* orthorhombic RbLi₅O₆ in Imm2, #44: DFT (PBEsol) (remark: doubtful: the cell and its end members may not have kept one structure) ΔH_mix relative to RbO (Immm) and LiO (Immm) 97.52 meV atom⁻¹